{"compound": "AlAs6Ga3In2", "space_group": "P-4m2", "system": "mercury atom occupying a gallium lattice site (site 2 of 2), 1/6 substitution", "method": "r²SCAN+D3(BJ)", "remark": "doubtful: it includes the strain energy of another functional's geometry", "substitution energy [eV]": 1.67}
{"compound": "CaPd12Sn3", "space_group": "P4/mmm", "system": "lead atom occupying a tin lattice site (site 2 of 2), 1/6 substitution", "method": "MS-PBEl", "remark": "doubtful: it includes the strain energy of another functional's geometry", "substitution energy [eV]": 1.09}
{"compound": "Cs2P2Se6Zn", "space_group": "P-1", "system": "chlorine atom occupying a selenium lattice site (site 1 of 6), 1/24 substitution", "method": "DFT-HSE06", "substitution energy [eV]": -0.06}
{"compound": "GaIr2Ni", "space_group": "Fm-3m", "system": "platinum atom occupying an iridium lattice site, 1/16 substitution", "method": "DFT-r2SCAN", "substitution energy [eV]": -0.24}
{"compound": "AgO2Rb", "space_group": "C2/c", "system": "selenium atom occupying an oxygen lattice site, 1/16 substitution", "method": "rev-vdW-DF2", "remark": "doubtful: it includes the strain energy of another functional's geometry", "substitution energy [eV]": 1.35}
{"compound": "B1 PbTe", "system": "vanadium atom occupying a lead lattice site, 1/16 substitution", "method": "DFT-HSE06", "remark": "doubtful: it includes the strain energy of another functional's geometry", "substitution energy [eV]": -0.37}
{"compound": "AlMgRhZr", "space_group": "F-43m", "system": "silicon atom occupying an aluminum lattice site, 1/8 substitution", "method": "DFT-PBEsol", "substitution energy [eV]": 0.54}
{"compound": "AgInSe2", "space_group": "R-3m", "system": "lead atom occupying a silver lattice site, 1/7 substitution", "method": "r²SCAN+SOC", "remark": "doubtful: it includes the strain energy of another functional's geometry", "substitution energy [eV]": -0.62}
{"compound": "ClCsF2", "space_group": "R-3m", "system": "sulfur atom occupying a chlorine lattice site, 1/8 substitution", "method": "DFT-PBEsol", "substitution energy [eV]": 1.05}
{"compound": "fluorite-type BaF2", "system": "lutetium atom occupying a barium lattice site, 1/8 substitution", "method": "DFT-HSE06", "remark": "doubtful: it includes the strain energy of another functional's geometry", "substitution energy [eV]": 1.83}
{"compound": "In3B3P5As", "space_group": "P3m1", "system": "Cd substituting for In (site 2 of 3), 1 in 9", "method": "PET-OMat-S (machine-learned potential)", "substitution energy [eV]": 0.17}
{"compound": "HfAgGe2", "space_group": "P4/nmm", "system": "Sn substituting for Ge (next to 4 Ge and 4 Hf), 1 in 16", "method": "DFT-HSE06", "remark": "doubtful: it includes the strain energy of another functional's geometry", "substitution energy [eV]": 0.32}
{"compound": "NiCu2In", "space_group": "P4/mmm", "system": "Cd substituting for In, 1 in 8", "method": "optB88-vdW", "remark": "doubtful: it includes the strain energy of another functional's geometry", "substitution energy [eV]": 0.00}
{"compound": "CsO3RbSn2", "space_group": "R-3m", "system": "sulfur atom occupying an oxygen lattice site, 1/12 substitution", "method": "DFT-r2SCAN", "substitution energy [eV]": 2.01}
{"compound": "La2InSi2", "space_group": "P4/mbm", "system": "Ga substituting for Si, 1 in 12", "method": "PET-OMAD-S (machine-learned potential)", "substitution energy [eV]": 0.10}
{"compound": "Ga3O2Sc9", "space_group": "P-3m1", "system": "lead atom occupying a gallium lattice site (site 2 of 2), 1/6 substitution", "method": "DFT (LDA)", "remark": "doubtful: it includes the strain energy of another functional's geometry", "substitution energy [eV]": 0.44}
{"compound": "Cd5SSeTe3", "space_group": "P1", "system": "indium atom occupying a cadmium lattice site (next to 1 S, 2 Se and 1 Te), 1/15 substitution", "method": "WC", "remark": "doubtful: it includes the strain energy of another functional's geometry", "substitution energy [eV]": 0.68}
{"compound": "FeNbO4", "space_group": "C2/m", "system": "F substituting for O (site 2 of 4), 1 in 24", "method": "DFT-HSE06", "remark": "not the ground state", "substitution energy [eV]": -0.80}
{"compound": "Hf3Ge2", "space_group": "P4/mbm", "system": "Au substituting for Hf (6-fold site), 1 in 18", "method": "DFT (LDA)", "remark": "doubtful: it includes the strain energy of another functional's geometry", "substitution energy [eV]": 2.38}
{"compound": "orthorhombic Cu2GeSe3", "space_group": "Imm2", "system": "ruthenium atom occupying a copper lattice site, 1/10 substitution", "method": "MACE-MPA-0 (machine-learned potential)", "substitution energy [eV]": 1.53}
{"compound": "CrTi2Zn", "space_group": "P4/mmm", "system": "molybdenum atom occupying a titanium lattice site, 1/16 substitution", "method": "DFT-PBEsol", "substitution energy [eV]": 0.31}
{"compound": "Cd3HgSe2Te2", "space_group": "Amm2", "system": "antimony atom occupying a tellurium lattice site, 1/8 substitution", "method": "DFT-HSE06", "remark": "doubtful: it includes the strain energy of another functional's geometry", "substitution energy [eV]": 1.82}
{"compound": "CuAlTe2", "space_group": "I-42d", "system": "Mn substituting for Al, 1 in 10", "method": "SevenNet-0 (machine-learned potential)", "substitution energy [eV]": 0.80}
{"compound": "AlB2", "space_group": "P6/mmm", "system": "P substituting for B, 1 in 48", "method": "DFT-HSE06", "remark": "doubtful", "substitution energy [eV]": 2.97}
{"compound": "AlB2-type B2Sc", "system": "lead atom occupying a scandium lattice site, 1/8 substitution", "method": "DFT-r2SCAN", "substitution energy [eV]": 6.25}
{"compound": "Mg3Zn2", "space_group": "C2/m", "system": "copper atom occupying a zinc lattice site, 1/12 substitution", "method": "DFT-r2SCAN", "substitution energy [eV]": -0.01}
{"compound": "Ba8IrSr6", "space_group": "R-3", "system": "potassium atom occupying a barium lattice site (12-fold site), 1/16 substitution", "method": "DFT-PBEsol", "substitution energy [eV]": 0.22}
{"compound": "Mo3Cr", "space_group": "P4/mmm", "system": "W substituting for Mo (14-fold site), 1 in 24", "method": "PET-OMat-S (machine-learned potential)", "substitution energy [eV]": -0.03}
{"compound": "cubic BaO3Sn", "space_group": "Pm-3m", "system": "copper atom occupying a tin lattice site, 1/7 substitution", "method": "r²SCAN+D3(BJ)-ATM", "substitution energy [eV]": 6.12}
{"compound": "Ba5CaMg4", "space_group": "P4/mmm", "system": "indium atom occupying a magnesium lattice site (site 2 of 2), 1/16 substitution", "method": "WC", "remark": "doubtful: it includes the strain energy of another functional's geometry", "substitution energy [eV]": -1.07}
{"compound": "AlB2-type Si2Y", "system": "zinc atom occupying a silicon lattice site, 1/16 substitution", "method": "OFR2", "substitution energy [eV]": -0.80}
{"compound": "InLa5Te4", "space_group": "I4/m", "system": "sulfur atom occupying a tellurium lattice site, 1/16 substitution", "method": "DFT-PBEsol", "substitution energy [eV]": -0.85}